DFT results

DFT-r2SCAN run on CaCo2MnO6 in Cmcm finished: average volume per atom = 11 Å³ per atom